AlN(11-20) (P63mc)/Ca2SiO4(010) (Pnma) interface; r²SCAN+rVV10; work of separation: 1.62 J/m²; shortest distance across: 1.76 Å; interface dipole: 1.01 eV
Sn(100) in contact with N-ended Ta2N(0001); r²SCAN+rVV10; work of separation: 0.930 J/m²; work of adhesion (at most twice the metal's surface energy): 0.928 J/m²; spacing: 2.03 Å
ZrN(100) (Fm-3m)/CuTe(001) (Pmmn) interface, fit 2; r²SCAN+rVV10; work of separation: 1.10 J/m²; shortest distance across: 3.05 Å; contact potential: -2.49 eV
Rb2S(111) (Fm-3m)/K2Se(111) (Fm-3m) interface; r²SCAN+rVV10; work of separation: 0.451 J/m²; shortest distance across: 3.25 Å; interface dipole: -0.631 eV
YAlO3(001) (Pnma)/Lu2Sn2O7(110) (Fd-3m) interface, fit 2; r²SCAN+rVV10; work of separation: 1.28 J/m²; shortest distance across: 2.01 Å; interface dipole: 0.295 eV
SrBiO3(011) (P21/c)/TbVO4(110) (I41/amd) interface; r²SCAN+rVV10; work of separation: 1.05 J/m²; shortest distance across: 2.27 Å; interface dipole: -2.12 eV
Nb3Ge(100) (Pm-3n)/Ca4P2O(001) (I4/mmm) interface; r²SCAN+rVV10 (remark: this method failed a lab check: work of separation); work of separation: 1.84 J/m²
ZrO2(001) (P42/nmc)/NiCl2(0001) (R-3m) interface; r²SCAN+rVV10; work of separation: 0.229 J/m²; shortest distance across: 3.10 Å; interface dipole: 0.0847 eV